First-principles data

Formula & Symmetry & Functional & Cell volume per atom [Å3/atom] \\
\hline
In2UCl6 & P21/c & r²SCAN+U & 33.8 \\
K4BaP2S8 & Ibam & r²SCAN+rVV10 & 26.4 \\
AgPb$_{5}$Cl$_{12}$ & C2/m & r²SCAN+rVV10 & 29.4 \\
Sr2ZrIrO6 & P2_1/c, No. 14 & r²SCAN & 13.1 \\
IrAu2Zn6 & C2/m & r²SCAN & 14.5 \\
CsAcMgTe$_{3}$ & P2$_{1}$/m & r²SCAN+rVV10 & 43.6 \\
Na$_{5}$SrNbP$_{4}$ & Cc & r²SCAN & 25.0 \\
Sr$_{2}$PbSnSe$_{4}$ & P2/m & r²SCAN+rVV10 & 29.5 \\